According to HSE06-D3(BJ)//r²SCAN+rVV10, HfCl4 adsorbed on a full inhibitor layer of acetylacetone (enol) (bound by Hacac + OH* → C5H7O2* + H2O; 3.3 per nm²) on a-HfO₂ with an OH site density of 6.7 sites/nm² (surface cell area 1.19 nm²) (remark: not checked against measurements; one patch of a glass that a learned potential made; the adsorbed precursor has a lower state, perhaps behind a barrier) has a molecular E_ads, negative for exothermic adsorption of -0.75 eV.
At the r²SCAN+rVV10 level, MoO2Cl2 adsorbed on a full inhibitor layer of acetylacetone (enol) (bound by Hacac → C5H7O2* + ½ H2; 3.4 per nm²) on bare TiN(100) surface (surface cell area 1.78 nm²) (remark: not checked against measurements; the adsorbed precursor is ionized, so this holds only at about one per cell) shows a molecular E_ads, negative for exothermic adsorption of -1.09 eV.
At the rev-vdW-DF2//r²SCAN+rVV10 level, MoO2Cl2 adsorbed on a full inhibitor layer of pyridine (bound by pyridine → pyridine*; 2.1 per nm²), less one molecule per cell, on a-SiO₂ with an OH site density of 4.1 sites/nm² (surface cell area 1.45 nm²) (remark: not checked against measurements; one patch of a glass that a learned potential made; the slab has a lower form) shows a molecular E_ads, negative for exothermic adsorption of -0.97 eV.
According to HSE06-D3(BJ)//r²SCAN+rVV10, bis(ethylcyclopentadienyl)ruthenium adsorbed on a full inhibitor layer of butanoic acid (bound by nPrCOOH + NH2* → C4H7O2* + NH3; 4.3 per nm²) on a-Si₃N₄ with 4.3 NH₂/nm² and 4.3 NH/nm² (surface cell area 1.16 nm²) (remark: not checked against measurements; one patch of a glass that a learned potential made; the slab has a lower form) has a molecular E_ads, negative for exothermic adsorption of -0.81 eV.
According to optB88-vdW//r²SCAN+rVV10, MoOCl4 adsorbed on a full inhibitor layer of bis(dimethylamino)dimethylsilane (bound by SiMe2(NMe2)2 + H* → SiC4H12N* + C2H7N; 1.8 per nm²) on a-Al₂O₃ with an OH site density of 7.2 sites/nm² (surface cell area 1.11 nm²) (remark: not checked against measurements; one patch of a glass that a learned potential made; the slab has a lower form) has a molecular E_ads, negative for exothermic adsorption of -0.91 eV.
At the r²SCAN+rVV10 level, MoCl5 adsorbed on a full inhibitor layer of butylphosphonic acid (bound by BuPO3H2 + OH* → PC4H10O3* + H2O; 3.4 per nm²), less one molecule per cell, on a-TiO₂ with an OH site density of 4.1 sites/nm² (surface cell area 1.46 nm²) (remark: not checked against measurements; one patch of a glass that a learned potential made; the reference layer relaxed to a lower form) shows a molecular E_ads, negative for exothermic adsorption of -1.22 eV.
According to r²SCAN+rVV10, hexafluoroacetylacetone (enol) adsorbed on Ru(0001) (clean surface) (surface cell area 1.01 nm²) has a molecular E_ads, negative for exothermic adsorption of -2.82 eV.
At the optB88-vdW//r²SCAN+rVV10 level, SiH2I2 adsorbed on a full inhibitor layer of (dimethylamino)trimethylsilane (bound by SiMe3(NMe2) → SiC5H14N* + ½ H2; 2.0 per nm²) on bare W(110) (1.48 nm² cell) (remark: not checked against measurements) shows a molecular E_ads, negative for exothermic adsorption of -0.56 eV.